compound, symmetry, case, method, remark, E_form [eV]
orthorhombic In2Al5Sb7, Imm2, "point defect V_Al⁰ (site 2 of 3), 28-atom cell, from the pure elements", DFT-PBEsol, -, 2.34
tetragonal NiAg2Cu4, I4mm, "point defect Ni_Cu⁰ (next to 12 Cu and 1 Ni), 35-atom cell, from the pure elements", r2SCAN+rVV10, doubtful: it includes the strain energy of another functional's geometry, 0.15
hexagonal MoVS2Se2, P-6m2, "point defect v_V⁰, 24-atom cell, from the pure elements", rev-vdW-DF2, "doubtful: the cell, or its vacuum, may be too small for this result", 4.69
monoclinic InGa3Al4As8, Pm, "point defect V_In⁰, 64-atom cell, from the pure elements", DFT-PBEsol, doubtful, 2.78